DFT results

initially clean Mo(100) with 20.2 F atoms added per nm², recoil ejection of F from the surface, outermost F atom with 1 F-Mo bond to the surface, 6.081 eV recoil along the outward surface normal, 0.79 nm² cell, 0 K, single trajectory / r2SCAN molecular dynamics / F restoring force (t = 7.1 fs) 3.40 eV/Å / F restoring force (t = 15.41 fs) 2.82 eV/Å / F restoring force (t = 25.5 fs) 1.62 eV/Å / F restoring force (t = 37.41 fs) 0.84 eV/Å / F restoring force (t = 50.8 fs) 0.35 eV/Å
bare (010)-oriented β-Ga2O3 surface, N atom (bonded to 2 C and Si, and to Ga of the surface; one of 2 alike) of intact adsorbed SiMe2(NMe2)2, surface coverage 0.73 nm⁻² / HSE06 ΔSCF on r2SCAN+rVV10 geometries (remark: not checked against measurements; the surface is metastable, as it has a lower form; at best metastable, as a reacted form is lower) / N 1s photoemission peak shift on the binding-energy scale, taking N coordinated to 2 C and one Si in vapor-phase SiMe2(NMe2)2 as zero 2.45 eV
α-cristobalite SiO2(101) with 4.9 single Si-OH groups per nm², etch step (*O)2SiF2 + HF(g) + NH3(g) → (*O)SiF3 + *OH + NH3(g) (HF breaking the Si-O back bond, with NH3 as the proton's relay; once the site has reacted with 1 HF), 1.63 nm^2 surface supercell / ωB97M-V//r2SCAN+rVV10 (remark: not checked against measurements; a proton is already shared or passed in the adsorbed state) / joint adsorption energy of both molecules prior to reaction, with negative values for bound states -1.46 eV
InGaZnO4 (P2/m), Ir_{Ga} defect, Ga and Zn ordered in rows, charge 0, spin 1, about Cs symmetry, nucleus: Ga with 5 O at 1.91 to 2.04 Å, 3.12 Å from the atom with the most spin / r2SCAN on HSE06 geometries / ⁶⁹Ga quadrupolar coupling constant CQ 11.2 MHz / net spin within the atom's Voronoi cell -0.002 electrons
ferroelectric orthorhombic HfO2, C_{O} defect, O site in a shell of 4 Hf, mean radius 2.18 Å, charge states -1 and -2 with net moments of 1 μB and 0 μB respectively / HISS / mass-weighted atomic displacement between the relaxed -1 and -2 charge states 3.02 amu^½ Å / largest atom displacement on changing charge state, -1/-2 0.11 Å
Ru(CO)5 adsorbed on Ru(0001) already carrying 3.8 CO adsorbates per square nanometre, cell cross-section 1.59 nm^2 / rev-vdW-DF2 (remark: this method missed its lab check on clean surfaces; a ligand is bound by another atom than usual; it may split as it lands; an adsorbed state may be short-lived) / change in adsorbate binding energy from the clean surface (positive = weakened, negative = strengthened) 0.30 eV
MgO (Fm-3m), Li on Mg's site next to a vacancy of O, charge 0, spin 1/2, about C4v symmetry, nucleus: O with 6 Mg at 2.09 to 2.11 Å, 4.66 Å from the atom with the most spin, mean of 4 alike / HSE06 / smallest-magnitude principal value of the ¹⁷O hyperfine tensor -1.14 MHz / ¹⁷O HFC principal value Aii (second largest in magnitude) -1.16 MHz / oxygen-17 hyperfine interaction tensor eigenvalue farthest from zero -1.58 MHz / core correction A1c to the ¹⁷O Fermi-contact hyperfine coupling 0.05 MHz
C on Si's site near the interface of SiO2 on 4H-SiC(1-100), 0.3 Å into the amorphous SiO2 from interface 1, at a site bonded to 1 C + 3 O / HSE06 (remark: one site in one model; a metastable level; includes a wider rearrangement of the stack; involves a charge that breaks a bond of the interface's own; this method missed its lab check; includes rebonding) / ΔQ between the relaxed geometries of charge states -1 and -2 13.7 amu^½ Å
MoP (P-6m2), Ta impurity, rich limits from the elemental reference phases or the onset of spontaneous vacancy formation, neglecting secondary compound phases / RPBE on r2SCAN geometries (remark: the same calculation in r2SCAN missed its lab check; this route is in doubt) / equilibrium activation energy Q for diffusion via Mo vacancies in the Mo-rich limit, measured from its lowest-energy site 5.94 eV / activation energy for Mo-vacancy-mediated diffusion at equilibrium under P-rich conditions, referenced to the most stable site 4.69 eV
encounter complex of HBr with Ir(acac)(CO) before the gas-phase oxidative addition forming IrH(acac)Br(CO), singlet; acac: acetylacetonate / r2SCAN-D4//ωB97X-D3(BJ) (remark: not checked against measurements) / ΔH_298 with respect to the isolated reactants -105.0 kJ/mol
decomposition of TaBr* to Ta* and Br* on the (110) surface of Al3Ta, Al-terminated and precovered with 17.9 Ta per nm², cell cross-section 1.4 nm^2 / harmonic transition-state theory on RPBE//rev-vdW-DF2 / log10 of the rate constant of the forward reaction in s⁻¹ at 200 °C 11.9 / log10 of the rate constant of the forward reaction in s⁻¹ at 300 °C 11.9 / log10 of the rate constant of the forward reaction in s⁻¹ at 400 °C 12.0 / log10 of the reverse rate constant in s⁻¹ at 300 °C, per site at unit coverages 9.6
amorphous In-Zn oxide (In:Zn = 5:1), O atom (bonded to 2 In and 1 Zn; 1.64 Å from the defect) at interstitial H (charge +1; as a hydroxyl; nearest metals In at 2.5 Å, In at 2.6 Å, In at 2.7 Å, In at 2.8 Å and Zn at 2.9 Å) / r2SCAN (remark: not checked against measurements; a learned potential made the glass; without the cell's charged background, about 0.2 eV higher per unit of positive charge; with the core hole its sign may differ) / ΔEB(O 1s, initial state) with respect to the pristine-film O average -0.02 eV / initial-state chemical shift of the O 1s XPS binding energy from the same atom's defect-free value 0.45 eV
Si2Cl6 adsorbed on Si-terminated PtSi(011) (axes b < a < c) precovered with 3.8 CH3 per nm², cell cross-section 1.58 nm^2 / RPBE//rev-vdW-DF2 (remark: the same calculation in rev-vdW-DF2 missed its lab check on clean surfaces) / Ead (negative = bound) 0.46 eV / change in adsorbate binding energy from the clean surface (positive = weakened, negative = strengthened) 0.11 eV
amorphous phase of In-Ga-Zn-O with 1:3:2 cation stoichiometry, metal atom (of those within 4 Å) whose 1s level changes most at an O vacancy (charge +2) / LAK ΔSCF on r2SCAN geometries (remark: not checked against measurements; a learned potential made the glass; without the cell's charged background, about 0.2 eV higher per unit of positive charge; some sites include a lasting rearrangement of the glass) / mean Ga 2p core-level binding-energy shift over 14 Ga sites (relative to the Ga mean in the defect-free film) 0.57 eV / Ga 2p XPS binding-energy shift from the element's average in the defect-free film (lowest of 14 sites occupied by Ga) 0.18 eV / Ga 2p BE shift vs. the defect-free film's Ga mean (highest of 14 sites occupied by Ga) 0.89 eV / mean In 3d core-level binding-energy shift over 6 In sites (relative to the In mean in the defect-free film) 0.33 eV / In 3d XPS binding-energy shift from the element's average in the defect-free film (lowest of 6 sites occupied by In) -0.45 eV / In 3d BE shift vs. the defect-free film's In mean (highest of 6 sites occupied by In) 0.86 eV
(001)-oriented polar orthorhombic ZrO2 (space group Pca2_1) between short-circuited (110)-oriented tungsten electrodes, 8 cation planes thick, bcc W strained to fit the film, abrupt single-domain model, polarization counted from cubic fluorite, with 1/2 N added for each outermost cation at its top interface, polarized away from the top interface / RPBE on r2SCAN+rVV10 geometries (remark: not checked against measurements; includes any change in the interface's reconstruction) / uncorrected E_form relative to the stoichiometric interface, with the nitrogen chemical potential set by N2 at 0 K -1.58 eV per N added
Ge (P6_3/mmc), substitutional O on the Ge site at the I3 (T2) (0001) stacking fault, charge state 0 / HSE06 on r2SCAN geometries (VASP) (remark: not checked against measurements) / segregation energy at the site closest to the fault plane (negative = bound) 0.075 eV / ΔE_seg (most favorable site near the fault, negative = segregation favored) 0.048 eV
the aqueous cleavage of the Si-O bond of SiF3-OSiH3 (a cluster model of SiO2) by F⁻, 3 further explicit waters, etchant at 1 mol/L, associative path / B3LYP-D4/C-PCM (remark: this method missed its lab check) / Gibbs free energy rise ΔG (25 °C, between the two barrier-defining points of ωB97M-V) 33.6 kJ/mol
the reaction Mo(NH3)Cp2* → Mo(NH2)Cp2* + H* on Mo/N-terminated β-Mo2N(001) / optB88-vdW//rev-vdW-DF2 (remark: this method puts whole depositions too far uphill; an adsorbate's ring lies on the surface, and has nearly left its metal) / reaction energy with each species adsorbed separately -0.77 eV
single Pt adatom on monolayer h-BN under 3% of biaxial tension / r2SCAN+rVV10 (remark: this method missed its lab check on metal adatoms) / atomic adsorption energy with respect to the isolated atom (negative means binding) -1.925 eV
hydroxylated α-Al2O3(0001) with 15.3 bridging OH per nm², reaction O-H* + Sn(tBu)(NMe2)3 → O-Sn(tBu)(NMe2)2* + HNMe2 (first ligand exchange), slab area 1.37 nm² per cell / r2SCAN+rVV10 / ZPE contribution to Ea (from the adsorbed state) -0.06 eV / vibrational zero-point contribution to the saddle-point energy relative to the reactants at infinite separation -0.04 eV / zero-point correction to the adsorption energy of the unreacted molecule 0.02 eV
a free-standing (101) film of 6 cation layers cut from tetragonal (P42/nmc) Hf0.5Zr0.5O2, indexed on a 3.6 × 3.6 × 5.2 Å cell, Hf and Zr in alternate planes, with 2 H2O taken up on each face, doped with 2 La for Hf and 1 O vacancy per 45 Å² cell, dopants in the second cation layer at the face with the higher vacuum level before doping / r2SCAN on r2SCAN+rVV10 geometries (remark: the same calculation in r2SCAN+rVV10 missed its lab check; the doped film is only metastable with the dopants in the middle) / E_seg(La) relative to mid-slab sites (negative if the segregated site is preferred) -0.094 eV per La
4H-SiC, defect pair of silicon-site vanadium and carbon-site chlorine, 4H polytype, charge -1, spin 3/2, on the hexagonal site of C and the hexagonal site of Si, about Cs symmetry, nucleus: C with 4 Si at 1.87 to 1.89 Å, 3.3 Å from the atom with the most spin / DD-PBE0 on HSE06 geometries / ¹³C isotropic hyperfine parameter a_iso 6.31 MHz / dipolar ¹³C hyperfine coupling constant T (A∥ = a_iso + 2T) 1.09 MHz / net spin within the atom's Voronoi cell 0.029 electrons
α-PbO2-type TiO2 with 1 B for Ti and 1 Ta for Ti in 16 formula units, lowest arrangement found, stress-free, space group P1 / HSE06 on r2SCAN+rVV10 geometries (remark: not checked against measurements; the α-PbO2-type cell's phonons weren't tested) / calculated band gap 4.32 eV
gas-phase reaction SiCl4 + CH3C(O)OH → SiCl3OC(CH3)(O) + HCl / r2SCAN-D4//ωB97X-D3(BJ) / enthalpy change from reactants to products at 298 K -0.9 kJ/mol